Compound, Symmetry, Case, Theory, Result
lanthanum ruthenium iridium phosphide (LaRuIrP2), "P4/nmm, tetragonal", 193Ir Mössbauer spectrum, r2SCAN meta-GGA, isomer shift at Ir nuclei with respect to a metallic Ir absorber 0.58 mm/s
Mn-Fe-Ir-Ga compound MnFeIrGa, "F-43m, cubic", 193Ir Mössbauer spectrum, r2SCAN meta-GGA, isomer shift at Ir nuclei with respect to a metallic Ir absorber 0.27 mm/s
Ba6IrS2Br3, "C2/m, monoclinic", 193Ir Mössbauer spectrum, r²SCAN+rVV10, isomer shift at Ir nuclei with respect to a metallic Ir absorber 3.05 mm/s
Ru-Ir-Zn-Ga compound RuIrZnGa, "F-43m, cubic", 193Ir Mössbauer spectrum, r2SCAN meta-GGA, isomer shift at Ir nuclei with respect to a metallic Ir absorber -0.90 mm/s; Mössbauer quadrupole splitting of iridium 0.00 mm/s
CaIrSb2, P4/nmm, 193Ir Mössbauer spectrum, r2SCAN meta-GGA, isomer shift at Ir nuclei with respect to a metallic Ir absorber -0.93 mm/s
calcium copper iridium oxide (CaCu3Ir4O12), "Im-3, cubic", 193Ir Mössbauer spectrum, r2SCAN meta-GGA, isomer shift at Ir nuclei with respect to a metallic Ir absorber -1.27 mm/s
La-Y-Ir-Ga compound LaYIrGa, "Amm2, orthorhombic", 193Ir Mössbauer spectrum, r2SCAN meta-GGA, isomer shift at Ir nuclei with respect to a metallic Ir absorber 1.56 mm/s
Hf2Ir6B, Fm-3m, 193Ir Mössbauer spectrum, r2SCAN meta-GGA, isomer shift at Ir nuclei with respect to a metallic Ir absorber 0.13 mm/s